Computed values

We ran r2SCAN+rVV10 on PbThF6 in P321, #150 and found that its energy of hydrolysis to HF is 0.85 eV per H₂O.